Formula & Space group & Case & observed & Method & Remark & Result \\
\hline
L12 Pt3In & - & substitutional Fe on the In site, substituted fraction x = 1/8 & - & PBEsol & - & DOS within ~0.4 eV of EF 0.689 states/eV per atom; spin polarisation in the vicinity of the Fermi level 2.08 %; maximum spin magnetic moment on a single atom 3.386 Bohr magnetons \\
RuRh2Co2 & No. 156 & substitutional Au on the Co site (next to 9 Co and 3 Rh), Au doping level: 8.33% & - & r2SCAN & - & DOS within ~0.4 eV of EF 1.109 states/eV per atom; spin polarisation in the vicinity of the Fermi level -12.13 %; total spin moment ms of the cell 22.69 Bohr magnetons; maximum spin magnetic moment on a single atom 2.007 Bohr magnetons \\
hexagonal rubidium hexafluorogermanate & No. 186 & neutral Ge monovacancy, supercell of 36 atoms & - & r2SCAN & doubtful: the cell, or its vacuum, may be too small for this result & average outward movement of the atoms coordinating the defect site 0.646 Å; largest displacement of a host atom 1.717 Å \\
Mg4Zn3NiO8 & No. 156 & - & - & r2SCAN & - & crystallographic density Dx 4.235 g/cc; nearest-neighbor distance averaged over all atoms 1.968 Å; cell parameter a 6.546 Å; unit-cell parameter c 5.072 Å; average distance from Zn to its 4 nearest neighbors 1.977 Å; average distance from Ni to its 4 nearest neighbors 1.975 Å \\
Ca2Hf3O8 & No. 12 & - & - & GW (G0W0@r2SCAN) & - & theoretical Eg 6.41 eV \\
Ba2Sr8Mg & P4/mmm & neutral Ba vacancy, 33-atom cell & - & PBEsol & - & DOS within ~0.4 eV of EF 1.506 states/eV per atom \\
Sc2Fe3Cu & No. 194 & - & - & PBEsol & - & elastic stiffness coefficient c13 81.29 GPa; elastic stiffness coefficient c33 240.2 GPa; elastic stiffness coefficient c44 50.77 GPa; maximum spin magnetic moment on a single atom 1.625 Bohr magnetons; Hill-averaged Poisson ratio 0.309; longitudinal acoustic velocity (polycrystalline average) 5.659 km/s \\
ordered HfS1.5Se0.5 & No. 6 & isolated sheet, number of layers: 2 & - & r2SCAN+D3(BJ) & - & energy of cleavage 0.34 J/m2 \\
RuCo4Ni & Amm2 & (010) surface, 6.3 Å film & - & r2SCAN & - & DOS within ~0.2 eV of EF 0.788 states/eV per atom; spin polarisation in the vicinity of the Fermi level -53.87 %; maximum spin magnetic moment on a single atom 2.181 Bohr magnetons \\
SrRh2Zn2 & No. 69 & substitutional Cd on the Zn site (5-fold site), substituted fraction x = 1/12 & - & HSE06 & - & energy of substitution 0.79 eV \\
WO2Cl2 (tungsten(VI) dichloride dioxide) & No. 9 & isolated sheet, 1-layer & - & MGGAC & - & electron affinity χ 6.03 eV \\
BaZnP2O7 (barium zinc pyrophosphate) & No. 2 & substitutional Sb on the Zn site, substituted fraction x = 1/4 & - & HSE06 & - & theoretical width of the largest electronic gap close to EF 2.311 eV; theoretical electronic gap between occupied and empty levels 2.311 eV; total spin moment ms of the cell 1 Bohr magnetons; maximum spin magnetic moment on a single atom 0.240 Bohr magnetons \\
Mg3N2 & Ia-3 & Mo substituting for Mg, 1 in 24 & undoped Mg3N2 (anti-bixbyite, Ia-3): band gap = 2.8 eV & HSE06 & - & theoretical width of the largest electronic gap close to EF 0.975 eV; theoretical electronic gap between occupied and empty levels 0.499 eV; total spin moment ms of the cell 4 Bohr magnetons; maximum spin magnetic moment on a single atom 1.779 Bohr magnetons \\
La3Al3Si & No. 44 & - & - & PBEsol & - & bulk modulus B 57 GPa \\
Co4Si5 & P21/m & Ru substituting for Co (site 1 of 4), 1 in 16 & - & HSE06 & - & DOS within ~0.4 eV of EF 0.153 states/eV per atom \\
Ti5In2Bi (100) surface & No. 139 & d_slab = 6.3 Å & - & PET-OMat-S (machine-learned potential) & - & surface formation energy 1.14 J/m2 \\
SmCuSb2 (100) surface & No. 129 & d_slab = 4.3 Å & - & r2SCAN & - & theoretical Eg 0.00 eV \\
Ti2MnFeRh2Al2 & No. 115 & neutral Fe on the Mn site, 32-atom supercell, referenced to the pure elements & - & r2SCAN+rVV10 & doubtful & ΔEf -0.90 eV \\
Mg5AgIn4 (110) surface & No. 123 & d_slab = 9.2 Å & - & HSE06 & - & theoretical Eg 0.00 eV \\
BaScCuTe3 & P21/m & - & - & HISS+SOC & - & theoretical Eg 0.96 eV \\
Ta3MoS7Se & No. 160 & neutral N interstitial defect, supercell of 36 atoms & - & rVV10 & - & DOS within ~0.4 eV of EF 0.394 states/eV per atom \\
Ca2BiSbO6 & No. 146 & - & - & DD-PBE0 & - & theoretical width of the largest electronic gap close to EF 4.166 eV; theoretical electronic gap between occupied and empty levels 4.166 eV \\
AgCu9 & No. 47 & - & - & r2SCAN+SOC & - & DOS within ~0.4 eV of EF 0.282 states/eV per atom \\
Sc4RhCo2Zn & No. 166 & substitutional Ni on the Rh site, substituted fraction x = 1/4 & - & PBEsol & - & DOS within ~0.4 eV of EF 0.607 states/eV per atom; spin polarisation in the vicinity of the Fermi level 0.87 %; total spin moment ms of the cell 0.501 Bohr magnetons; maximum spin magnetic moment on a single atom 0.130 Bohr magnetons \\